First-principles data

Within DFT-PBEsol, Mg2YZn3 (P4/mmm) (remark: doubtful) is found to have an electronic density of states near the Fermi level (within about 0.2 eV) of 0.486 states/eV per atom. LaZn3Si (Fmm2) was studied in r2SCAN+SOC, where its electronic density of states near the Fermi level (within about 0.4 eV) equals 0.272 states/eV per atom. Hg3S2Te (P63mc) was studied in PET-OMAD-S (machine-learned potential), where its C44 equals 3.45 GPa, its VRH Poisson's ratio equals 0.422, its polycrystalline longitudinal sound velocity equals 2.777 km s⁻¹, its aggregate shear-wave velocity V_S equals 1.019 km s⁻¹ and its Debye temperature Θ_D from the average sound velocity equals 113.2 K. Ca3Cu2Zn2P4 (P-3m1) (uniaxial strain ∥ [0001]: -1.5%) was studied in TASK, where its computed E_g (direct) equals 0.929 eV.